DFT results

Formula & Symmetry & Method & Result \\
\hline
CsCdSb & P63/mmc & DFT-r2SCAN & volume per atom 41 A^3/atom \\
CHAsO & Cmc2_1 & the Bethe-Salpeter equation (on r²SCAN's bands) & S1 exciton binding energy (BSE) 0.313 eV; energy separation from S1 to the first bright excitonic state 0.000 meV; total oscillator strength per unit volume of the lowest-energy bright exciton 0.97 per nm³; first bright exciton's oscillator strength in its most strongly absorbed polarisation 2.9 per nm³ \\
InAlCl6 & C2 & r²SCAN+rVV10 & ρ 3.04 g/cm^3; E_compound − E_competing phases 9 meV per atom; cohesive energy 3.41 eV atom⁻¹ \\
Ca2AcPd & Pnma & DFT-r2SCAN & volume per atom 34 A^3/atom \\